Calculated properties

r²SCAN+D3(BJ)-ATM gives Ti$_{2}$PdN (space group No. 194) (remark: doubtful: it includes the strain energy of another functional's geometry) a heat of formation of -1.27 eV atom⁻¹. HSE06+D3(BJ) predicts that 3R-TaS2 (space group R3m) has a theoretical VBM–CBM gap of 0.00 eV.